Simulation summary

When the reaction O-H* + HBpin → O-B(pin)* + H2 (HBpin = pinacolborane) on a-SiO2 (4.1 OH/nm²) (cell footprint 1.45 nm², gas pressure set to 10 Pa) is calculated with transition-state theory on rev-vdW-DF2//r2SCAN+rVV10 (remark: this method missed its lab check on sticking probabilities; one patch of a glass that a learned potential made; the slab has a lower form), the lg(r_net / s⁻¹) per site, competing pathways excluded, T = 150 °C is -5.0, the lg(r_net / s⁻¹) per site, competing pathways excluded, T = 250 °C is -4.4, the lg(r_net / s⁻¹) per site, competing pathways excluded, T = 350 °C is -4.0 and the lg(r_net / s⁻¹) per site, competing pathways excluded, T = 450 °C is -3.7.